First-principles data

When tetragonal Nb$_{3}$Cu in No. 129 is calculated with DFT-r2SCAN, the shear modulus is 36 GPa and the modulus of elasticity in tension is 101 GPa.
We ran DFT-r2SCAN on cubic Fe$_{4}$AlSi$_{3}$ in No. 229 and found that its shear modulus is 169 GPa and its modulus of elasticity in tension is 418 GPa.
We ran DFT-r2SCAN on tetragonal MgFe$_{3}$Al$_{2}$Si$_{2}$N$_{8}$ in No. 81 and found that its shear modulus is 99 GPa and its modulus of elasticity in tension is 253 GPa.
We ran DFT-r2SCAN on NiAs-type MgSe in No. 194 and found that its shear modulus is 37 GPa and its modulus of elasticity in tension is 94 GPa.